Computed values

Formula & Space group & Method & Exfoliation energy (E_exf) [meV/Å^2] & Exfoliation energy excluding the vdW contribution [meV/Å^2] \\
\hline
rhombohedral Sb2Se3 & R-3m & r²SCAN+D4 & 16.5 & 4.92 \\